formula  space group  case  functional  result
InVS2Se2  Cm, monoclinic  uniaxial [001] strain of +1.5%  PBE+D3(BJ)  d_max from S to its first coordination shell 2.705 angstrom; mean transverse normal strain -0.312 %
lautite (CuAsS)  Pnma  -1% biaxial strain in the (010) plane  DFT-r2SCAN  d_max from S to its first coordination shell 2.281 angstrom; relative change in the (010) interplanar spacing 0.891 %
SnGeS2  Pmn21, orthorhombic  P = 4 GPa  rVV10  d_max from S to its first coordination shell 2.670 angstrom; relative change in volume ΔV/V0 -9.218 %
KAu3S2  C2/m  +1.5% uniaxial strain along [001]  DFT-r2SCAN  d_max from S to its first coordination shell 2.340 angstrom